Computed values

Within r2SCAN+rVV10, a surface Ni atom (bonded to 6 Si, and to Ru of the adsorbate; 1.3 Å below the adsorbate-free surface's top heavy atom) beside intact adsorbed Ru(EtCp)2 on bare NiSi(010), in the setting Pnma, whose b is the shortest axis (coverage 0.44 per nm²) (remark: the thin slab distorts; the surface is metastable, as it has a lower form; partly dissociated, with a bond stretched by over 18%) is found to have a minimum Ni–Si bond length of 2.31 angstrom, a longest Ni–Si bond length of 2.54 angstrom and an interatomic distance of the Ni-Ru bond (substrate to adsorbate) of 2.95 angstrom.